Q: What does transition-state theory on optB88-vdW//r²SCAN+rVV10 give for RuO4 adsorbed on a full inhibitor layer of diethyl sulfide (bound by Et2S → C2H5S* + C2H5*; 2.5 per nm²), less one molecule per cell, on clean Ru(0001) (in-plane cell area 1.57 nm², pressure of the gas 10 Pa) (remark: not checked against measurements; a structure isn't fully relaxed; with estimated vibrations)?
A: The log10 of the equilibrium fractional coverage by the intact molecule, ignoring reactions (250 °C) is 0.0.

Task: estimate the transition-state theory on rev-vdW-DF2//r²SCAN+rVV10 result for bis(tert-butylimido)bis(dimethylamido)molybdenum adsorbed on a full inhibitor layer of butanethiol (bound by BuSH → C4H9S* + ½ H2; 6.1 per nm²) on bare W(110) (1.48 nm² cell, gas at 10 Pa) (remark: not checked against measurements; with estimated vibrations).
Answer: log10 of the equilibrium fractional coverage by the intact molecule, ignoring reactions (250 °C) -11.8

Task: estimate the transition-state theory on rev-vdW-DF2//r²SCAN+rVV10 result for bis(ethylcyclopentadienyl)ruthenium adsorbed on a full inhibitor layer of octylphosphonic acid (bound by OctPO3H2 + OH* → PC8H18O3* + H2O; 4.1 per nm²), less one molecule per cell, on amorphous SiO2 surface with an OH density of 4.1 nm⁻² (in-plane cell area 1.45 nm², pressure of the gas 10 Pa) (remark: not checked against measurements; one patch of a glass that a learned potential made; the reference layer relaxed to a lower form; the slab has a lower form; with estimated vibrations).
Answer: log10 of the equilibrium fractional coverage by the intact molecule, ignoring reactions (250 °C) -8.5

Task: estimate the transition-state theory on optB88-vdW//r²SCAN+rVV10 result for bis(cyclopentadienyl)nickel adsorbed on a full inhibitor layer of aniline (bound by aniline → C6H6N* + ½ H2; 4.5 per nm²) on clean (100) surface of TiN (in-plane cell area 1.78 nm², pressure of the gas 10 Pa) (remark: not checked against measurements; its electronic state is in doubt; with estimated vibrations).
Answer: log10 of the equilibrium fractional coverage by the intact molecule, ignoring reactions (250 °C) -7.6

Task: estimate the transition-state theory on rev-vdW-DF2//r²SCAN+rVV10 result for HfCl4 adsorbed on a full inhibitor layer of benzoic acid (bound by PhCOOH + OH* → C7H5O2* + H2O; 5.0 per nm²), less one molecule per cell, on amorphous HfO2 surface with an OH density of 6.7 nm⁻² (in-plane cell area 1.19 nm², pressure of the gas 10 Pa) (remark: not checked against measurements; one patch of a glass that a learned potential made; with estimated vibrations).
Answer: log10 of the equilibrium fractional coverage by the intact molecule, ignoring reactions (250 °C) -9.5

Task: estimate the transition-state theory on r²SCAN+rVV10 result for HfCl4 adsorbed on a full inhibitor layer of octylphosphonic acid (bound by OctPO3H2 + NH2* → PC8H18O3* + NH3; 4.3 per nm²) on amorphous Si3N4, surface groups: 4.3 NH2/nm² + 4.3 NH/nm² (in-plane cell area 1.16 nm², pressure of the gas 10 Pa) (remark: not checked against measurements; one patch of a glass that a learned potential made; the slab has a lower form; with estimated vibrations).
Answer: log10 of the equilibrium fractional coverage by the intact molecule, ignoring reactions (250 °C) -9.3

Q: What does transition-state theory on rev-vdW-DF2//r²SCAN+rVV10 give for bis(cyclopentadienyl)dimethylhafnium adsorbed on a full inhibitor layer of butanethiol (bound by BuSH → C4H9S* + ½ H2; 6.1 per nm²) on bare Cu(111) (1.48 nm² cell, gas at 10 Pa) (remark: not checked against measurements; with estimated vibrations)?
A: The log10 of the equilibrium fractional coverage by the intact molecule, ignoring reactions (250 °C) is -10.8.